DFT results

| crystal | space group | functional | volume per atom [Å3/atom] |
|---|---|---|---|
| Ba5ZnGa2 | I4/mcm, tetragonal | r2SCAN | 41.4 |
| ScAlIrO6 | P-31c | r2SCAN | 10.7 |